According to ωB97M-V with measured sublimation enthalpies, the reaction Ni(CH2CHCH2)2(g) + 17/2 O2(g) → Ni(s) + 6 CO2(g) + 5 H2O(g) (remark: this method missed its lab check) has a ΔH(298 K) of reaction of -38.78 eV.

According to ωB97M-V with measured sublimation enthalpies and rev-vdW-DF2's formation energy of the solid, the reaction Ti(CH3CH(CH3)O)4(g) + 4 SiH2I2(g) → TiSi2(s) + 2 SiI4(g) + 4 CH3C(CH3)O(g) + 6 H2(g) (remark: this method missed its lab check) has a ΔH(298 K) of reaction of 4.14 eV.

At the ωB97M(2) with measured sublimation enthalpies level, the reaction 2 AlH3(N(CH3)3)(g) + WO2Cl2(g) → W(s) + 2 AlCl(g) + 4/3 N(CH3)3(g) + 2 CO(g) + 6 H2(g) + 1/3 N2(g) (remark: the same calculation in ωB97M-V missed its lab check) shows a ΔH(298 K) of reaction of 4.84 eV.

At the ωB97M-V with measured sublimation enthalpies and rev-vdW-DF2's formation energy of the solid level, the reaction MoOCl4(g) + 7/3 SiH3CH3(g) → MoSi2(s) + 1/3 SiCl3CH3(g) + CO(g) + 3 H2(g) + CH4(g) + 3 HCl(g) (remark: this method missed its lab check) shows a ΔH(298 K) of reaction of -2.02 eV.

According to ωB97M(2) with measured sublimation enthalpies, the reaction Cu(hfac)2(g) + N2H4(g) → Cu(s) + 2 Hhfac(g) + NHNH(g) (Hhfac: hexafluoroacetylacetone (enol), hfac: hexafluoroacetylacetonate) (remark: the same calculation in ωB97M-V missed its lab check) has a ΔH(298 K) of reaction of 0.39 eV.